DFT results

ScIrBi (F-43m, #216)
functional: DFT-r2SCAN
electrons per atom (filled shells, Sc 3d): 1.7
band centre from the Fermi level (filled shells, Sc 3d): -1.88 eV
electrons per atom (filled shells, Ir 5d): 8.3
band centre from the Fermi level (filled shells, Ir 5d): -2.30 eV
electrons per atom (filled shells, Bi 6s): 1.7
band centre from the Fermi level (filled shells, Bi 6s): -11.35 eV

Y5NiPb3 (P63/mcm)
functional: DFT-r2SCAN
plasma frequency: 2.08 eV
rms Fermi velocity: 2.31 ×10⁵ m/s
resistivity times mean free path: 29.6 ×10⁻¹⁶ Ω m²
lowest plasma frequency: 1.62 eV
highest plasma frequency: 2.77 eV
resistivity times mean free path along best axis: 19.2 ×10⁻¹⁶ Ω m²

KAsP<sub>2</sub>O<sub>8</sub> (P-3, #147)
functional: DFT-r2SCAN
electron effective mass: 1.40 m_e

Mn<sub>2</sub>RuAl (F-43m, #216)
functional: DFT-r2SCAN
reflectance (450 nm): 55 %
reflectance (550 nm): 54 %
reflectance (633 nm): 53 %
reflectance (650 nm): 53 %

CsCN<sub>5</sub> (P2<sub>1</sub>/c, #14)
functional: r2SCAN+SOC
valence spin splitting: 0.00 meV
valence spin splitting coefficient α: 0.00 eV Å
conduction spin splitting: 0.00 meV
conduction spin splitting coefficient α: 0.00 eV Å

K<sub>3</sub>Sc<sub>2</sub>VSe<sub>6</sub> (C2/m, #12)
functional: r2SCAN+rVV10
energy above hull: 17 meV/atom
cohesive energy: 4.34 eV/atom
density: 4.06 g/cm³

Rb3BiV2O8 (P-3m1)
functional: r2SCAN+SOC
r2SCAN gap with the coupling: 3.27 eV

Na<sub>2</sub>S<sub>2</sub>O<sub>3</sub> (P2<sub>1</sub>/c, #14)
functional: DFT-r2SCAN
elastic constant (C44): 15.4 GPa
elastic constant (C55): 14.1 GPa
elastic constant (C66): 19.9 GPa
elastic constant (C15): 5.1 GPa
elastic constant (C25): 0.7 GPa
elastic constant (C35): 2.6 GPa

YAg2Te3 (C2/m)
functional: DFT-HSE06
calculated band gap: 0.00 eV

GdHfF<sub>7</sub> (P2<sub>1</sub>, #4)
functional: DFT-r2SCAN
field gradient Vzz (Gd): 8.27 ×10²¹ V/m²
field gradient's asymmetry (Gd): 0.78
quadrupole coupling size (Gd): 254 MHz
highest NQR line (Gd): 139 MHz
field gradient Vzz (Hf): 4.37 ×10²¹ V/m²
field gradient's asymmetry (Hf): 0.84

Sc6Ag5Al (Cmmm)
functional: DFT-r2SCAN
width of hyperbolic range: 0.00 eV
mean interband ε2 from 800 to 2500 nm: 23

TiAuAl (P63/mmc)
functional: DFT-r2SCAN
states at the Fermi level per eV per atom of its element (Ti 3d): 1.25
states at the Fermi level per eV per atom of its element (Au 5d): 0.11
states at the Fermi level per eV per atom of its element (Al 3p): 0.19